When oxygen vacancy near the GeO2/Ge(001) interface (0.4 Å into the amorphous GeO2 from interface 1, at a site bonded to 2 Ge) is calculated with HSE (remark: one site in one model; one charge is only metastable; not converged with the cell's size; this method missed its lab check), the E(+2/+1) − E_V, with E_V of Ge is -0.17 eV, the distance of the (+2/+1) trap level below E_C of Ge is 0.83 eV, the +2/+1 trap level above the valence band edge of amorphous GeO2 is 3.37 eV, the E_C − E_t (+2/+1, a-GeO2) is 1.81 eV, the E(+2/0) − E_V, with E_V of Ge is -0.30 eV and the distance of the (+2/0) trap level below E_C of Ge is 0.96 eV.